Computed values

Crystal & Symmetry & Case & Functional & Remark & Ionization potential (IP) [eV] \\
\hline
Cd$_{2}$HgSSe$_{2}$(11$\bar{2}$0) surface & P3m1 & slab thickness = 6.4 Å & r2SCAN+SOC & - & 5.77 \\
silver antimony ditelluride (AgSbTe$_{2}$) & Fd$\bar{3}$m & (110) slab, slab thickness = 6.0 Å & HSE & - & 4.50 \\
Cs$_{3}$IrH$_{6}$(110) surface & Fm$\bar{3}$m & slab thickness = 12.7 Å & GGA-PBEsol & - & 3.23 \\
Mo2S3Se & Pmc21 & sheet, 1 layer & HSE06+D3 & doubtful & 6.38 \\